MoBr$_{4}$(ads) on B-precovered Mo(110) with an B areal density of 23.2 × 10^14 cm⁻², 1.12 nm² surface supercell by rev-vdW-DF2 -> longest Mo-Br bond length within the adsorbate 2.38 Å